Within rev-vdW-DF2, the (11-20) face of LiAuH2 [R-3m, #166] (14.1 Å thick film) is found to have a VBM depth below vacuum of 5.0 eV.
Within HSE06, the (11-20) face of In3GaPSb3 [R3m, #160] (4.4 Å thick film) is found to have a VBM depth below vacuum of 5.3 eV.
Within HSE06, the (11-20) face of RbK2Bi [P-6m2, #187] (6.2 Å thick film) is found to have a VBM depth below vacuum of 2.1 eV.
Within HISS, the (010) face of InAuZrTe3 [P21/m, #11] (8.1 Å thick film) is found to have a VBM depth below vacuum of 5.4 eV.